Simulation summary

When an ultrathin sheet of CdBr<sub>2</sub> (cadmium(II) bromide) (R-3m) (layer count 2) is calculated with MVS, the average electron effective mass is 0.36 m_0.

When MgSeTe<sub>4</sub>Zn<sub>4</sub> (Cm) is calculated with r²SCAN, the average electron effective mass is 0.16 m_0.